Computed values

r²SCAN+rVV10 run on Sn(100)/BaF2(110) (remark: this method failed a lab check: a work of adhesion's change between two substrates) finished: interfacial cleavage energy = 0.31 J m⁻², W_ad (capped at 2γ_metal) = 0.31 J m⁻², contact angle (CA) = 118 deg
r²SCAN+rVV10 run on Co(0001) on CaZrO3(001) (orthorhombic perovskite structure) finished: interfacial distance = 1.50 Å
r²SCAN with HSE06 band edges run on ZnO(10-10) covered by VRh (remark: this method failed its lab check) finished: n-type barrier height = -0.07 eV, p-type barrier height = 2.57 eV
hybrid DFT (HSE06) run on tetragonal InGaP2(100) [zincblende (110)]/tetragonal Si3Ge(112) [diamond structure (110)] heterojunction, lattice match 2 (remark: not checked against measurements) finished: valence band step from Si3Ge to InGaP2 = -0.45 eV, conduction band step from Si3Ge to InGaP2 = 0.50 eV
r²SCAN with HSE06 band edges run on La4Rh3 on GaAs(001) (remark: this method failed its lab check) finished: n-type barrier height = 0.28 eV, p-type barrier height = 0.95 eV
r²SCAN+rVV10 run on face-centered cubic Pt(111)/SiO2(101) (P4_12_12) interface finished: shortest interatomic distance across the interface = 2.18 Å, interfacial dipole = -2.03 eV
r²SCAN+rVV10 run on Pm-3n V3Sn(111) on Fm-3m Li2Te(111) (remark: this method failed a lab check: work of separation) finished: work of separation (WoS) = 1.11 J m⁻²
r²SCAN+rVV10 run on cubic ScPd3(100)/tetragonal Cu2ZnSnSe4(100) interface finished: shortest interatomic distance across the interface = 2.42 Å, interfacial dipole = -0.09 eV
DFT (r2SCAN) run on HfO2 covered by crystalline Cr, with 2 O/nm² at the interface (remark: a learned potential made the glass) finished: electrode work function (WF) after interface cleavage = 4.985 eV, unrelaxed W_sep = 2.945 J m⁻²
r²SCAN+rVV10 run on cubic FeNi3(100)/tetragonal MoO2(001) interface finished: work of separation (WoS) = 2.87 J m⁻², shortest interatomic distance across the interface = 1.89 Å, work function of FeNi3 minus that of MoO2 = 0.60 eV
r²SCAN+rVV10 run on Fm-3m Cu(111) on P2/c YTaO4(010) finished: shortest interatomic distance across the interface = 2.12 Å, interfacial dipole = 0.93 eV
r²SCAN+rVV10 run on Re(0001)/tetragonal zirconia-type ZrO2(101) (remark: this method failed a lab check: a work of adhesion's change between two substrates) finished: interfacial cleavage energy = 1.55 J m⁻², W_ad (capped at 2γ_metal) = 1.55 J m⁻², contact angle (CA) = 121 deg
hybrid DFT (HSE06) run on tetragonal AlGaAs2(100) [zincblende (110)]/tetragonal AgInS2(110) heterojunction (remark: not checked against measurements) finished: valence band step from AgInS2 to AlGaAs2 = 0.81 eV, conduction band step from AgInS2 to AlGaAs2 = 1.12 eV
r²SCAN+rVV10 run on Fm-3m Al(110) on Pnma YScO3(001) finished: shortest interatomic distance across the interface = 1.78 Å, interfacial dipole = 0.83 eV
r²SCAN with HSE06 band edges run on GaAs(110) covered by VRh3 (remark: this method failed its lab check) finished: n-type barrier height = 0.57 eV, p-type barrier height = 0.66 eV
r²SCAN+rVV10 run on cubic LuPd(100)/tetragonal MgSiAs2(110) interface finished: shortest interatomic distance across the interface = 2.78 Å, interfacial dipole = -0.62 eV